{"formula": "IrCp(CO)2 adsorbed on Ir(111) precovered with 7.4 O per nm²", "case": "1.61 nm² cell", "xc": "rev-vdW-DF2", "minimum Ir-Ir bond length between adsorbate and surface [Å]": 2.62, "closest C(ads)–Ir(surf) contact [Å]": 1.96, "max. Ir-C bond length (adsorbate) [Å]": 2.29, "largest C-C bond length inside the adsorbate [Å]": 1.44, "d(C–O) in the adsorbate [Å]": 1.18}